Computed values

monoclinic lanthanum aluminum zirconium oxide La3Al15Zr5O37 (Cc) / DFT (PBEsol) (remark: doubtful: the cell isn't fully relaxed) / computed band gap 3.70 eV
rhombohedral niobium cobalt silicide NbCoSi (R-3m) / r2SCAN meta-GGA / bulk modulus 186 GPa
orthorhombic gold copper selenide AuCuSe (Cmcm) / DFT (PBEsol) / volume 19.4 Å³/atom
hexagonal copper zinc arsenide CuZnAs (P63mc) / PET-OMat-S (machine-learned potential) / elastic constant C44 13.46 GPa / Poisson's ratio (Hill average) 0.339 / longitudinal speed of sound in a polycrystal 4.108 km/s / transverse speed of sound in a polycrystal 2.027 km/s / elastic Debye temperature 256.2 K
monoclinic InGa2NSb2 (Cm) / r2SCAN meta-GGA / energy of formation -0.03 eV/atom
orthorhombic ordered Sn0.4Ge0.6Te (Immm) / HSE06 hybrid DFT / computed band gap 0.32 eV
orthorhombic SrCaIr2Al6 intermetallic (Amm2) / r2SCAN meta-GGA / volume 20.1 Å³/atom
tetragonal IrNi6Au intermetallic (P4/mmm) / DFT-LDA / density of states within about 0.2 eV of the Fermi level 1.753 states/eV per atom / spin polarisation near the Fermi level -17.16 % / largest spin moment on one atom 0.404 μB
Zr3Ir2RhIn3 (P-62m) / DFT (PBEsol) / bulk modulus 158 GPa
ordered W0.5Mo0.5O3, sheet, biaxial in-plane strain ε = -0.8% / HSE06 hybrid DFT / mean electron mass 0.49 m_e
triclinic C16H11IO (P1) / rVV10 / volume 10.8 Å³/atom
trigonal Ti2Co3Zn intermetallic (P-3m1), keeping the Mn2Co3Zn lattice / PBEsol+DMFT / largest lasting moment of a d shell in the paramagnet 0.316 μB / largest instantaneous moment of a d shell 1.623 μB / mass enhancement of the quasiparticles 1.444
rhombohedral calcium tungsten oxide CaWO4 (R-3m) / r2SCAN meta-GGA / computed band gap 2.25 eV
orthorhombic beryllium mercury zinc telluride BeHgZn3Te5 (Imm2) / r2SCAN meta-GGA / computed smallest direct gap 1.340 eV
LaNi2Al5 (Immm) / SCAN+rVV10 (remark: doubtful: it includes the strain energy of another functional's geometry) / energy of formation -0.68 eV/atom
orthorhombic Rb6O2ClBr (Cmmm) / MACE-MPA-0 (machine-learned potential) / bulk modulus 19 GPa